DFT results

cubic NbW2Mo in No. 225, Ta replacing Nb, 25% Ta; DFT-r2SCAN; average DOS within approximately ±0.4 eV of the Fermi level: 0.413 states/eV per atom
cubic TiMnRuAl in No. 216; WC; average DOS within approximately ±0.2 eV of the Fermi level: 1.000 states/eV per atom; mean Fermi speed: 1.721 10⁵ m/s; spin polarization near EF: -92.64 %; max. atomic spin moment ms: 1.986 Bohr magnetons
MgCd2Zn5O8 in Pm, neutral Cd-on-Zn antisite (site 5 of 5), 32-atom cell, from the pure elements; DFT-PBEsol; formation enthalpy: 0.99 eV
Cs3RbAg2Bi2 in Pm, neutral Bi vacancy (site 2 of 2), 32-atom cell; HSE12; computed widest DOS gap near the Fermi level EF: 0.672 eV; computed occupied-unoccupied gap: 0.557 eV; total spin magnetic moment of the cell: 1 Bohr magnetons; max. atomic spin moment ms: 0.026 Bohr magnetons
MgCdS2 in Pna21; WC (remark: doubtful: it includes the strain energy of another functional's geometry); formation enthalpy: -1.04 eV/atom
Sr4Ag in Fdd2, (110) surface, 10.4 Å film; MS-PBEl; average DOS within approximately ±0.2 eV of the Fermi level: 0.978 states/eV per atom
tetragonal Ti2CoZn(110) in No. 123, 6.3 Å film; SOGGA (remark: doubtful: it includes the strain energy of another functional's geometry); surface energy: 2.11 J/m2
rhombohedral TiTaCo3Cu in No. 160, neutral Ti-site vacancy, 24-atom cell; DFT-HSE06; average DOS within approximately ±0.4 eV of the Fermi level: 0.520 states/eV per atom; spin polarization near EF: 3.28 %; total spin magnetic moment of the cell: 13.98 Bohr magnetons; max. atomic spin moment ms: 1.964 Bohr magnetons
tetragonal RuIr2NiAl4 in No. 99, Ag replacing Ir (14-fold site), 1 in 8; r2SCAN+SOC; substitutional energy: 2.54 eV
Rb2AuCuTe2, (100) film, about 8 Å thick (on the ordered crystal's own axes), with Cs for the outermost Rb; PBEsol+SOC; electron affinity: 1.96 eV
Ca2Cu3InGa4 in P-4m2, neutral Ga-on-Ca antisite, 30-atom cell; DFT-r2SCAN; average DOS within approximately ±0.4 eV of the Fermi level: 0.396 states/eV per atom
orthorhombic ZnGeN2(010), 6.4 Å film; DFT-PBEsol; electron affinity: 4.45 eV
rhombohedral Mg2Ni3B in No. 166, Al replacing Ni, 1 in 12; DFT-r2SCAN; a-axis length: 4.850 Å; lattice parameter c: 10.40 Å; average nearest-neighbor distance at the 12-coordinate dopant site: 2.584 Å; per-atom volume change ΔV/V0: 2.132 %
tetragonal Ti2IrSi2 in No. 127; SevenNet-0 (machine-learned potential); formation enthalpy: -0.92 eV/atom
tetragonal Pb3SnSe2Te2 in No. 99; optB88-vdW; computed widest DOS gap near the Fermi level EF: 0.206 eV; computed occupied-unoccupied gap: 0.206 eV
rhombohedral Zr3TiIn3Se8 in No. 166; DFT-PBEsol; average DOS within approximately ±0.4 eV of the Fermi level: 0.533 states/eV per atom
orthorhombic MgCu2SiTeS3 in No. 31; MACE-MPA-0 (machine-learned potential); transverse elastic wave velocity in the polycrystal: 2.348 km s⁻¹; Debye characteristic temperature from elastic data: 283.4 K
TiPt2 in Immm, (010) surface, 11.3 Å film; DFT-r2SCAN; computed band gap Eg: 0.00 eV
orthorhombic AuSn(100) in No. 62, 13.0 Å film; HISS (remark: doubtful); average DOS within approximately ±0.2 eV of the Fermi level: 0.317 states/eV per atom
V3Cr4 in R3m, (11-20) surface, 4.0 Å film; HISS; computed band gap Eg: 0.00 eV
Ge2Si5C in Cm, (010) surface, 3.7 Å film; DFT-r2SCAN; VBM depth below vacuum: 4.90 eV
Hg3Zn2Se5 in Cm, neutral Zn vacancy (site 1 of 2), 30-atom cell, from the pure elements; PET-MAD-S 1.6 (machine-learned potential); formation enthalpy: 2.92 eV
rhombohedral Pt2BiSe3 in No. 166; r2SCAN+D3(BJ); a-axis length: 7.454 Å; lattice parameter c: 17.11 Å
La2AgSi2 in C2/m; DFT-HSE06; average DOS within approximately ±0.4 eV of the Fermi level: 0.471 states/eV per atom
monoclinic BiSe2 in No. 12, two-dimensional structure, 3 layers; HSE06+D3; average distance from each atom to its closest neighbor: 2.569 Å; thickness between the outermost atoms: 12.98 Å; mean interlayer distance: 4.883 Å
InSbSnS in R3m, (11-20) surface, 9.5 Å film; optB86b-vdW; electron affinity: 4.07 eV
A15 Nb3Ge, Mg replacing Nb, 8.33% Mg; HISS; average DOS within approximately ±0.4 eV of the Fermi level: 0.558 states/eV per atom
NpSb2 in Cmce, (110) surface, 8.6 Å film; DFT-PBEsol; surface energy: 0.79 J/m2
MgMnP in P4/nmm, (100) surface, 3.7 Å film; PBEsol+DMFT; largest persistent d-electron local moment in the paramagnet: 3.675 Bohr magnetons; largest instantaneous d-shell moment m_inst: 3.778 Bohr magnetons
monoclinic BiVO4(100) in No. 5, 12.6 Å film; MS2 (remark: doubtful: it includes the strain energy of another functional's geometry); surface energy: 0.45 J/m2
rhombohedral Cd2Hg3S2Te3(11-20) in No. 160, 4.4 Å film; SCAN+rVV10 (remark: doubtful: it includes the strain energy of another functional's geometry); surface energy: 0.22 J/m2
trigonal Co2Ga2Ge(10-10) in No. 164, 3.4 Å film; HISS+SOC (remark: doubtful: the cells may be in different spin or electronic states, so their differences needn't come from the stated change); average DOS within approximately ±0.2 eV of the Fermi level: 0.357 states/eV per atom